- rhombohedral ordered Sn0.75Si0.25O2 (R-3, No. 148): r²SCAN effective mass of electrons 0.19 m_0
- SnF4 (I4/mmm), +1.6% biaxial strain in the (001) plane, other dimensions held: r2SCAN+D3(BJ) effective mass of electrons 0.57 m_0
- monoclinic GeSn2S3Se3 (Cm, No. 8): optB88-vdW (remark: doubtful) effective mass of electrons 0.34 m_0
- monoclinic CuAlI3Br (Cm, No. 8): PBE+D3(BJ) effective mass of electrons 0.65 m_0
- Ga5AlP6 (Cm), +4.5% biaxial strain in the (001) plane, other dimensions held: GGA-PBEsol effective mass of electrons 0.12 m_0
- Zr8O13 (R-3): GGA-PBE (remark: doubtful) effective mass of electrons 0.75 m_0
- tetragonal NaNbO3 (P4/mbm): WC effective mass of electrons 0.40 m_0
- orthorhombic GdScO3 (Pnma, No. 62), +0.8% axial strain in the [010] direction: GGA-PBEsol effective mass of electrons 3.51 m_0
- rhombohedral CdSnO3 (R32, No. 155), (11-20) biaxial strain, ε = -1.6%: GGA-PBEsol effective mass of electrons 0.15 m_0
- trigonal Be2Zn2S3Se (P3m1, No. 156): LDA effective mass of electrons 0.24 m_0
- CsO3Cl (Pmn21), +4.5% biaxial strain in the (100) plane, other dimensions held: GGA-PBE effective mass of electrons 1.74 m_0
- cubic TlPbI3 (Pm-3m, No. 221): GGA-PBEsol effective mass of electrons 0.13 m_0
- Ba2ScTaO6 (Pmm2), +3% uniaxial strain along [100], other dimensions held: GGA-PBEsol effective mass of electrons 0.49 m_0
- RbNaPb2Cl6 (P4/mmm), at 3 GPa: PBE+D3 effective mass of electrons 0.26 m_0
- monoclinic MgTiO3 (C2/m, No. 12), (001) biaxial strain, ε = +2%: rSCAN effective mass of electrons 4.92 m_0
- rhombohedral ordered W0.5Mo0.5S2 (R3m, No. 160), (0001) biaxial strain, ε = +0.75%: GFN1-xTB (tight binding) (remark: doubtful: it relaxed to a cell whose proportions differ from the given one's by over 8%) effective mass of electrons 0.83 m_0
- Mg5ZnSe6 (P4/mmm): GGA-PBEsol effective mass of electrons 0.31 m_0
- rhombohedral Ni3TeO6 (R3, No. 146), (0001)-plane biaxial strain: -3%, cell clamped out of plane: GGA-PBEsol (remark: doubtful: the gap is so narrow that the bands may be inverted) effective mass of electrons 0.47 m_0
- tetragonal BaPbHf2O6 (P4/mmm, No. 123): r2SCAN+rVV10 effective mass of electrons 0.80 m_0
- TiPt2S2Se4, two-dimensional structure: GGA-PBEsol effective mass of electrons 0.81 m_0
- monoclinic Zn4SSeTe2 (Pm, No. 6): GLLB-SC effective mass of electrons 0.12 m_0
- monoclinic Ba2PbGeF12 (C2/m, No. 12): SCAN effective mass of electrons 1.35 m_0
- γ-GaSe: PBE+D3(BJ) effective mass of electrons 0.11 m_0 [experimental value: GaSe (phase not stated): electron mass = 0.5 m_e (in the basal plane)]
- tetragonal Sr2ZrTiO6 (I4/m, No. 87): GGA-PBE (remark: doubtful) effective mass of electrons 0.79 m_0
- K2SnBrClI4 (I4mm): GGA-PBEsol (remark: doubtful: the gap is so narrow that the bands may be inverted) effective mass of electrons 0.21 m_0
- AlB3N4 (Imm2), at 3 GPa: PBE+D3 (remark: doubtful) effective mass of electrons 0.80 m_0
- trigonal YScInN3 (P3m1, No. 156), shear strain of +3.6% between the [11-20] and [0001] directions: LDA (remark: doubtful) effective mass of electrons 0.48 m_0
- orthorhombic In6AlGaS8 (Amm2, No. 38): rSCAN effective mass of electrons 0.42 m_0
- monoclinic ordered Hg0.25Zn0.75Te (Cm, No. 8): GGA-PBEsol effective mass of electrons 0.06 m_0
- rhombohedral InAlO3 (R3c, No. 161), (0001)-plane biaxial strain: +1.5%, cell clamped out of plane: GGA-PBE effective mass of electrons 0.26 m_0
- trigonal AlBN2 (P-3m1, No. 164): rVV10 effective mass of electrons 0.88 m_0
- tetragonal BaSrTi2O6 (P4/mmm, No. 123), +1.5% axial strain in the [001] direction: GGA-PBE effective mass of electrons 0.60 m_0